Simulation summary

Task: estimate the r²SCAN with HSE06's shift result for amorphous Sn34Ga33Zn33 oxide (remark: a learned potential made the glass).
Answer: refractive index at 633 nm 2.012

Q: What does r²SCAN with HSE06's shift give for melt-quenched amorphous SiN:H (74 at.% Si, 9 at.% N and 17 at.% H, mass density 2.329 g cm⁻³) (remark: a learned potential made the glass; this method failed a lab check: refractive index)?
A: The refractive index at 633 nm is 3.898.

Task: estimate the r²SCAN with HSE06's shift result for melt-quenched amorphous SiN (mass density 2.971 g cm⁻³) (remark: a learned potential made the glass; this method failed a lab check: refractive index).
Answer: refractive index at 633 nm 2.414

Q: What does r²SCAN with HSE06's shift give for melt-quenched amorphous Si–La–Al–O–N (23 at.% Si, 12.8 at.% La, 1.9 at.% Al, 50.4 at.% O and 11.8 at.% N) (remark: a learned potential made the glass)?
A: The refractive index at 633 nm is 1.826.

Task: estimate the r²SCAN with HSE06's shift result for melt-quenched amorphous SiC0.545N0.727 (mass density 2.489 g cm⁻³) (remark: a learned potential made the glass; this method failed a lab check: refractive index).
Answer: refractive index at 633 nm 2.484

Q: What does r²SCAN with HSE06's shift give for melt-quenched amorphous Ga–Zn–Mg–O (27.2 at.% Ga, 13.8 at.% Zn, 2.2 at.% Mg and 56.8 at.% O) (remark: a learned potential made the glass)?
A: The refractive index at 633 nm is 1.900.

Q: What does r²SCAN with HSE06's shift give for amorphous In45Ga33Zn22 oxide (remark: a learned potential made the glass)?
A: The refractive index at 633 nm is 2.040.

Q: What does r²SCAN with HSE06's shift give for melt-quenched amorphous In28.7Zn14.1O57.2 (remark: a learned potential made the glass)?
A: The refractive index at 633 nm is 2.158.

Q: What does r²SCAN with HSE06's shift give for melt-quenched amorphous SiB0.127N0.139 (mass density 2.330 g cm⁻³) (remark: a learned potential made the glass; this method failed a lab check: refractive index)?
A: The refractive index at 633 nm is 3.818.

Q: What does r²SCAN with HSE06's shift give for melt-quenched amorphous Zn27.3Ga12.7In5.5O54.5 (remark: a learned potential made the glass)?
A: The refractive index at 633 nm is 2.023.

Task: estimate the r²SCAN with HSE06's shift result for melt-quenched amorphous In33.3Zn8.3O58.3 (remark: a learned potential made the glass).
Answer: refractive index at 633 nm 2.163

Q: What does r²SCAN with HSE06's shift give for melt-quenched amorphous In–Hf–Sn–Al–O (10.2 at.% In, 9.8 at.% Hf, 8.7 at.% Sn, 7.6 at.% Al and 63.7 at.% O) (remark: a learned potential made the glass)?
A: The refractive index at 633 nm is 2.000.

Q: What does r²SCAN with HSE06's shift give for melt-quenched amorphous Si–Mg–La–Al–O–N (24.1 at.% Si, 6.6 at.% Mg, 4.3 at.% La, 3.9 at.% Al, 48.8 at.% O and 12.2 at.% N) (remark: a learned potential made the glass)?
A: The refractive index at 633 nm is 1.717.

Task: estimate the r²SCAN with HSE06's shift result for melt-quenched amorphous Zn19.8In17.6Ga6.6O56 (remark: a learned potential made the glass).
Answer: refractive index at 633 nm 2.082

Task: estimate the r²SCAN with HSE06's shift result for melt-quenched amorphous Al–Sn–In–Ga–O (13.2 at.% Al, 11.7 at.% Sn, 7.5 at.% In, 5.3 at.% Ga and 62.3 at.% O) (remark: a learned potential made the glass).
Answer: refractive index at 633 nm 1.910

Q: What does r²SCAN with HSE06's shift give for melt-quenched amorphous Si–B–La–O–N (21.9 at.% Si, 14.9 at.% B, 4.5 at.% La, 30.5 at.% O and 28.2 at.% N) (remark: a learned potential made the glass)?
A: The refractive index at 633 nm is 1.798.